Within DFT-PBE, Ca2LaTaO6 [I4/m, No. 87] is found to have an electron effective mass m* of 0.44 m₀. Within DFT-PBE, Ga5AlAs6 [C222, No. 21] is found to have an electron effective mass m* of 0.03 m₀. Y2TaNbO8 [C2] (-1% biaxial strain in the (001) plane) was studied in DFT-PBEsol (remark: doubtful), where its electron effective mass m* equals 2.02 m₀. La2Y3LuO9 [Cm] (-3% biaxial strain in the (100) plane) was studied in DFT-PBE, where its electron effective mass m* equals 1.14 m₀. ScBiFe2O6 [R3] was studied in DFT-PBEsol (remark: doubtful), where its electron effective mass m* equals 4.24 m₀. h-BN [P63/mmc] (+2.4% uniaxial strain along [11-20], other dimensions held) was studied in non-SCC DFTB+LJ (tight binding), where its electron effective mass m* equals 0.60 m₀. Ca2SrP2O8 [R-3m] (+2.4% uniaxial strain along [0001]) was studied in PBEsol+D3(BJ), where its electron effective mass m* equals 1.16 m₀. titanium orthosilicate [Cmmm, No. 65] was studied in DFT-r2SCAN, where its electron effective mass m* equals 0.92 m₀. Within PBE+D3, Al2PAs [P3m1, No. 156] (ε_biax = -1.5% in the (11-20) plane) is found to have an electron effective mass m* of 0.34 m₀. Within WC, PbSnSSe [R3m, No. 160] is found to have an electron effective mass m* of 0.36 m₀. CdMg2ZnS3Se [Cm, No. 8] (ε_biax = -1.2% in the (001) plane) was studied in GLLB-SC, where its electron effective mass m* equals 0.24 m₀. Within r2SCAN+D3(BJ), SnGeO3 [C2/m, No. 12] (ε_biax = -0.75% in the (001) plane) (remark: doubtful) is found to have an electron effective mass m* of 0.33 m₀. GeC7 [P-43m, No. 215] was studied in GFN1-xTB (tight binding), where its electron effective mass m* equals 0.57 m₀. ZnCr2O4 [I41/amd] (+2.25% biaxial strain in the (001) plane) was studied in DFT-PBEsol, where its electron effective mass m* equals 0.82 m₀. GaAlO3 [R3c] (-3% biaxial strain in the (0001) plane, other dimensions held) was studied in DFT-PBE, where its electron effective mass m* equals 0.35 m₀. tungsten(VI) dioxydibromide [Pmma, No. 51] (uniaxial [100] strain of -1%) was studied in rev-vdW-DF2 (remark: doubtful), where its electron effective mass m* equals 0.41 m₀. Within rev-vdW-DF2, PbCdSSe [R3m, No. 160] (ε_biax = -1.5% in the (0001) plane) is found to have an electron effective mass m* of 0.21 m₀. Within AM05, InGaS2 [P-6m2, No. 187] is found to have an electron effective mass m* of 0.16 m₀. Sn3GeO8 [C2/m, No. 12] (uniaxial [010] strain of -1.6%) was studied in DFT-PBE, where its electron effective mass m* equals 0.18 m₀. In3Ga2AlP6 [Cm, No. 8] was studied in SCAN, where its electron effective mass m* equals 0.13 m₀. Within DFT-PBE, Ga3Al3P4As2 [Pmm2, No. 25] (remark: doubtful) is found to have an electron effective mass m* of 0.16 m₀. In2B3N5 [Fmm2, No. 42] (at p = 1 GPa) was studied in SCAN, where its electron effective mass m* equals 0.50 m₀. In2SeS [P-6m2] (-0.8% biaxial strain in the (0001) plane) was studied in PBE+D3(BJ), where its electron effective mass m* equals 0.11 m₀. Within GFN1-xTB (tight binding), GeSi11 [P-4m2, No. 115] ((001)-plane biaxial strain: +3.6%, cell clamped out of plane) is found to have an electron effective mass m* of 0.40 m₀.